At the PBEsol ΔSCF on r2SCAN geometries level, the H_i-Se_As complex in cubic gallium arsenide (charge 0, atom: As with 4 Ga at 2.42 to 2.46 Å, 3.0 Å from the defect) (remark: such values missed their lab check; one k-point can split like atoms by about 0.3 eV) shows a ΔBE(As 3d) vs. defect-free bulk of -0.13 eV.